{"formula": "AgIn4", "sg": "I4/m, #87", "xc": "DFT-r2SCAN", "colour CIELAB (L*)": 95, "colour CIELAB (a*)": 0.00, "colour CIELAB (b*)": 0.00, "colour CIELAB (C*)": 0.00}